{"formula": "monoclinic HfO2", "sg": "P21/c", "case": "Ca on Hf's site next to W on Hf's site, in its lowest form at each charge", "xc": "DFT-HSE06", "remark": "not checked against measurements", "relaxation volume at charge -2, Fermi level at the top of the valence band [Å^3]": 6.0, "charge-state -2 relaxation volume, Fermi level pinned to the conduction band edge [Å^3]": 5.9}